First-principles data

PBE0-D3(BJ) predicts that the gas-phase reaction MnCp(C2H4)(CO)2 → MnCp(C2H4)(CO) + CO (remark: this method missed its lab check) has a DH_298 (bond dissociation enthalpy) of 143.7 kJ mol⁻¹ and an entropy of reaction, ΔS_rxn (T = 298 K, P = 1 bar) of 181 J/(mol K).